{"compound": "Bi at the Σ19 (116)[1-10] symmetric tilt grain boundary in bcc Mo", "system": "one solute atom per 0.61 nm²", "method": "r2SCAN meta-GGA", "remark": "not checked against measurements", "surface binding energy of the solute relative to a substitutional site in bulk Mo, negative for binding, for the site inherited from the cleaved boundary [eV]": -3.86}